rev-vdW-DF2 predicts that Ir(acac)(CO)2(ads) → Ir(CO)2(ads) + acac(ads) on Ir(211) at a precoverage of 2.2 Si nm⁻² (1.82 nm² cell, acac: acetylacetonate) (remark: this method missed its lab check on clean surfaces' barriers; the saddle has no imaginary mode on a rigid slab; it binds differently on the clean surface) has a difference in gas-referenced transition-state energy between the covered and clean surfaces (covered − clean) of 1.66 eV.
RPBE//rev-vdW-DF2 predicts that CH3CH(CH3)OH* → CH3CH(CH2)OH* + H* on ethylbenzene-precovered Ru(0001) (1.3 molecules/nm²) (1.59 nm² cell, PhEt: ethylbenzene) (remark: the clean surface's cell may differ in width) has a difference in gas-referenced transition-state energy between the covered and clean surfaces (covered − clean) of 0.30 eV.
r²SCAN+rVV10//rev-vdW-DF2 predicts that the reaction MoCp(CO)2(NO)* → Mo(CO)2(NO)* + (Cp)* on Mo(321) precovered with 10.8 NH per nm² (simulation cell of 1.67 nm² in the surface plane) (remark: the same calculation in rev-vdW-DF2 missed its lab check on clean surfaces' barriers; the barrier may be far too high, as the path may not begin at the reactant's lowest pose; only an estimate, as no saddle converged; it binds differently on the clean surface; the clean surface's value is doubtful) has a difference in gas-referenced transition-state energy between the covered and clean surfaces (covered − clean) of 5.40 eV.
r²SCAN+rVV10//rev-vdW-DF2 gives the dissociation of adsorbed CH3CH2OH into adsorbed CH3CH2O and H on the Rh(111) surface precovered with 1.9 MeCp ligands per nm² (simulation cell of 1.57 nm² in the surface plane) (remark: the same calculation in rev-vdW-DF2 missed its lab check on clean surfaces' barriers; the slab's lower magnetic state isn't used; it binds differently on the clean surface; the clean surface's cell may differ in width) a difference in gas-referenced transition-state energy between the covered and clean surfaces (covered − clean) of -0.03 eV.
RPBE//rev-vdW-DF2 gives dissociation of adsorbed SiH3Cl into SiH3* and Cl* on Si-terminated MoSi2(112) (tetragonal phase) bearing 1.8 C6H6 per nm² (simulation cell of 1.65 nm² in the surface plane) (remark: the clean surface's cell may differ in width) a difference in gas-referenced transition-state energy between the covered and clean surfaces (covered − clean) of 0.33 eV.